Simulation summary

hexagonal close-packed Ti, under +1.5% shear between [112̄0] and [11̄00] by MEAM (force field) (remark: without LO-TO splitting) → highest phonon wavenumber at q = 0 (without LO–TO splitting) 257 cm-1
tetragonal GeLa₂Ru₂Si [P4mm], 4 GPa by HSE06 hybrid DFT (remark: without LO-TO splitting) → highest phonon wavenumber at q = 0 (without LO–TO splitting) 359 cm-1
tetragonal HfO₄Sn [P4̄2₁m] by r2SCAN meta-GGA (remark: without LO-TO splitting) → highest phonon wavenumber at q = 0 (without LO–TO splitting) 782 cm-1
orthorhombic Ir₄Ni [Immm] by GGA-PBEsol (remark: without LO-TO splitting) → highest phonon wavenumber at q = 0 (without LO–TO splitting) 224 cm-1
rhombohedral Al₂O₆SnZn [R3] by GGA-PBEsol (remark: without LO-TO splitting) → highest phonon wavenumber at q = 0 (without LO–TO splitting) 682 cm-1
tetragonal AuCuIn₄ [P4/mmm], ε_biax = +1% in the (110) plane, all other strains zero by HSE06 hybrid DFT (remark: without LO-TO splitting) → highest phonon wavenumber at q = 0 (without LO–TO splitting) 154 cm-1
tetragonal GeRu₂SiY₂ [P4mm], 4 GPa by r2SCAN meta-GGA (remark: without LO-TO splitting) → highest phonon wavenumber at q = 0 (without LO–TO splitting) 358 cm-1
rhombohedral B₂PSb [R3m] by r2SCAN meta-GGA (remark: without LO-TO splitting) → highest phonon wavenumber at q = 0 (without LO–TO splitting) 768 cm-1
InAl5P6 [C222] by GGA-PBEsol (remark: without LO-TO splitting) → highest phonon wavenumber at q = 0 (without LO–TO splitting) 442 cm-1
KNaAg2C4N4 [P2/m], at 8 GPa by HSE06 hybrid DFT (remark: without LO-TO splitting) → highest phonon wavenumber at q = 0 (without LO–TO splitting) 2275 cm-1
Sn3Se4Te2 [P-3m1], +1.6% uniaxial strain along [11-20] by DFT-LDA (remark: doubtful: it relaxed to a cell whose proportions differ from the given one's by over 8%; without LO-TO splitting) → highest phonon wavenumber at q = 0 (without LO–TO splitting) 219 cm-1
tetragonal Cd₄SSe₂Te [P4̄m2], 4 GPa by PET-OMAD-S (machine-learned potential) (remark: without LO-TO splitting) → highest phonon wavenumber at q = 0 (without LO–TO splitting) 286 cm-1
rhombohedral In₃VZr₂ [R3̄m] by HSE06 hybrid DFT (remark: without LO-TO splitting) → highest phonon wavenumber at q = 0 (without LO–TO splitting) 340 cm-1
tetragonal BaN₂S₄SrTa₂ [I4mm] by GGA-PBEsol (remark: without LO-TO splitting) → highest phonon wavenumber at q = 0 (without LO–TO splitting) 944 cm-1
K2SrSnTe4 [I-42m] by r2SCAN meta-GGA (remark: without LO-TO splitting) → highest phonon wavenumber at q = 0 (without LO–TO splitting) 179 cm-1
rhombohedral CSbTa₆ [R3̄] by GGA-PBEsol (remark: without LO-TO splitting) → highest phonon wavenumber at q = 0 (without LO–TO splitting) 696 cm-1
BaSiF6 [Fm-3m], +4.5% biaxial strain in the (001) plane, other dimensions held by r²SCAN+D3(BJ) (remark: without LO-TO splitting) → highest phonon wavenumber at q = 0 (without LO–TO splitting) 695 cm-1
Na5H4Cl [Immm] by GGA-PBEsol (remark: without LO-TO splitting) → highest phonon wavenumber at q = 0 (without LO–TO splitting) 828 cm-1
orthorhombic AsGaInSb [Pmm2], -4.5% strain along [100], no Poisson relaxation by r2SCAN meta-GGA (remark: without LO-TO splitting) → highest phonon wavenumber at q = 0 (without LO–TO splitting) 250 cm-1
orthorhombic At₄CdZn [P222₁], under +5.4% shear between [010] and [001] by GGA-PBEsol (remark: without LO-TO splitting) → highest phonon wavenumber at q = 0 (without LO–TO splitting) 171 cm-1
tetragonal CoCuNi₂ [P4/mmm], constrained to the CoPt₂Cu lattice by HSE06 hybrid DFT (remark: doubtful: the run may have ended in a false, metastable or unconverged electronic or spin state; without LO-TO splitting) → highest phonon wavenumber at q = 0 (without LO–TO splitting) 232 cm-1
orthorhombic NiW [Cmcm] by GGA-PBEsol (remark: without LO-TO splitting) → highest phonon wavenumber at q = 0 (without LO–TO splitting) 320 cm-1
InBiTe2 [R3m] by vdW-DF2 (remark: without LO-TO splitting) → highest phonon wavenumber at q = 0 (without LO–TO splitting) 109 cm-1
Cu2InAlSe3S [P1] by SevenNet-0 (machine-learned potential) (remark: without LO-TO splitting) → highest phonon wavenumber at q = 0 (without LO–TO splitting) 372 cm-1
trigonal CdMgSTe [P3m1] by optPBE-vdW (remark: without LO-TO splitting) → highest phonon wavenumber at q = 0 (without LO–TO splitting) 335 cm-1
monoclinic MoTa₁₀W [C2/m], biaxial ε∥ = +1.5%, (001) plane by GGA-PBEsol (remark: without LO-TO splitting) → highest phonon wavenumber at q = 0 (without LO–TO splitting) 200 cm-1
tetragonal Ge₂Nb₂Y [I4/mmm], constrained to the YV₂Ge₂ lattice by r2SCAN meta-GGA (remark: without LO-TO splitting) → highest phonon wavenumber at q = 0 (without LO–TO splitting) 351 cm-1
tetragonal Al₃Cr [I4/mmm] by HSE06 hybrid DFT (remark: not the ground state; doubtful; without LO-TO splitting) → highest phonon wavenumber at q = 0 (without LO–TO splitting) 328 cm-1
D019 Ir₃Mo, biaxial ε∥ = -1.2%, (112̄0) plane by PET-MAD-S 1.6 (machine-learned potential) (remark: without LO-TO splitting) → highest phonon wavenumber at q = 0 (without LO–TO splitting) 221 cm-1
cubic Co₂GeTi [Fm3̄m], constrained to the TiCo₂Si lattice by GGA-PBEsol (remark: without LO-TO splitting) → highest phonon wavenumber at q = 0 (without LO–TO splitting) 281 cm-1
rhombohedral CoNiO₂ [R3̄m], biaxial ε∥ = +2.4%, (0001) plane by r2SCAN meta-GGA (remark: without LO-TO splitting) → highest phonon wavenumber at q = 0 (without LO–TO splitting) 746 cm-1
monoclinic BS₃Sc [C2/m] by r2SCAN meta-GGA (remark: without LO-TO splitting) → highest phonon wavenumber at q = 0 (without LO–TO splitting) 693 cm-1